First-principles data

Formula	Case	Method	Remark	Result
missing O atom near the interface of noncrystalline Al2O3 with the β-Ga2O3(-201) surface	3.3 Å into the β-Ga2O3 from interface 1	DFT-r2SCAN	one site in one model; the same calculation in HSE06 missed its lab check	Fermi-level position of the +2/0 charge-state crossover above the β-Ga2O3 VBM 2.13 eV
interstitial H near the interface of amorphous SiO2 on β-Ga2O3(-201)	1.6 Å into the amorphous SiO2 from interface 2, bonded to 1 O at charge +1, bonded to 1 Ga at charge -1	TASK	one site in one model; one charge is only metastable; the H stays a proton, with its electrons on the stack's own atoms; its depth differs with its charge; the same calculation in HSE06 missed its lab check	Fermi-level position of the +1/0 charge-state crossover above the β-Ga2O3 VBM 5.86 eV